compound, space group, system, method, mean Fermi velocity [×10⁵ m/s]
LaPtGa, Pnma, "r2SCAN structure, axes b < a < c", DFT-PBEsol, 4.06
GeIrLu, "Pnma, orthorhombic", "r²SCAN geometry, b < a < c setting", DFT (r2SCAN), 4.13